Simulation summary

Crystal  Space group  Method  Calculated VBM–CBM gap [eV]
Ag2CuNbSe4  I222, No. 23  hybrid DFT (HSE06)  1.6
B6Mn7W2  P-42_1m, No. 113  DFT (r2SCAN)  0.0
AlH3TeO6  P63  r²SCAN+rVV10  3.9
Na2B3O  Cmmm  r²SCAN+rVV10  0.0